First-principles data

compound  space group  case  method  remark  result
S absorbed interstitially just under the (110) surface of Rh  -  1.6 S nm⁻², minimum-energy subsurface site no deeper than 2.15 Å  BEEF-vdW on rescaled rev-vdW-DF2 geometries  the same calculation in rev-vdW-DF2 missed its lab check on pure metals; a host atom moved far off its site  sulfur absorption energy from H2S gas with release of H2 gas (positive = endothermic) 0.94 eV; energy relative to adsorbed S 3.04 eV
Ga2O3 in the amorphous state  -  O atom (bonded to 3 Ga; 2.59 Å from the defect) at interstitial H (charge +1; as a hydroxyl; nearest metals Ga at 2.5 Å, Ga at 2.5 Å, Ga at 2.7 Å, Ga at 2.9 Å and Ga at 3.1 Å)  r2SCAN meta-GGA  such values missed their lab check; a learned potential made the glass  C_Q (e²qQ/h) of ¹⁷O 5.27 MHz; EFG asymmetry parameter η 0.25
otherwise H-passivated (110) surface of Si  -  band of the symmetric Sn-Cl stretch of Cl bonded to Sn (mixed with the motion of the slab's own bonds; 2 modes per cell) at the reacting site after the step SnCl4(g) → SnCl3* + Cl* (at two bonded surface atoms (bare Si and bare Si)), A_cell = 1.3 nm²  DFT (PBEsol)  not checked against measurements; the product may have lower forms; less sure, as it couples to atoms that were held; rough, from few k-points  IR intensity per cell summed over both in-plane directions 31 km/mol
aqueous cleavage of the Si-O bond of Si(CH3)2-O in the ring Si(CH3)2O(SiH2O)3 (a cluster model of a low-k organosilicate) by water (helped by H3PO4)  -  3 more waters included explicitly, 1 mol dm⁻³ etchant, proceeds directly with no adduct  PBE0-D3(BJ)/SMD//B3LYP-D4  this method missed its lab check; the change with temperature is unreliable  log10 of the reaction rate per bond in 1/s from the Eyring equation at 80 °C with 1 M etchant -4.2; log10 of the reaction rate per bond in 1/s from the Eyring equation at 160 °C with 1 M etchant -2.9
polar orthorhombic Hf0.5Zr0.5O2 with Ce substituting for 12.5% of the cations  -  (001) epitaxial film, biaxial strain of +2%, alloy modelled by one Hf14Zr14Ce4O64 SQS, spatially uniform switching by oxygen transit through the metal planes, via Pbcm  DFT-LDA  the same calculation in r2SCAN+rVV10 missed its lab check; real films switch at far lower fields  ideal coercive field from the steepest point of the switching energy profile, forward 14.1 MV/cm; ideal coercive field from the steepest point of the switching energy profile, backward 14.1 MV/cm
TaN  No. 225  freestanding 1.1-nm-thick (100)-oriented thin film, 5-atomic-layer-thick film  PBEsol on rescaled r2SCAN geometries  -  density of states at the Fermi level 0.514 states/(eV atom)
non-crystalline In-Ga oxide of metal composition In:Ga = 2:1  -  O atom (neighbours Ga at 1.89 Å (which has 4 O), In at 2.25 Å (6 O), In at 2.26 Å (6 O), In at 2.36 Å (6 O)), no defects, quench #8, broadening = 1 eV, energy calibrated to expt. ZnO peak  r2SCAN with a full core hole  not checked against measurements; a learned potential made the glass  peak absorption cross section at the oxygen K edge (1st peak out of 3) 1.19 Mb; absolute height of the 2nd of 3 peaks in the oxygen K-edge absorption spectrum 0.92 Mb; O K-edge absorption cross section at the 3rd of 3 peaks 1.00 Mb
layered hexagonal GaN co-doped with 16.7 cat% Mg and 16.7 cat% Zr, held flat  -  on a wurtzite-phase (0001) template at -2% epitaxial strain, single quasirandom Ga32Mg8Zr8N48 supercell  r2SCAN+rVV10  not checked against measurements  ΔE relative to the wurtzite film 447.4 meV per formula unit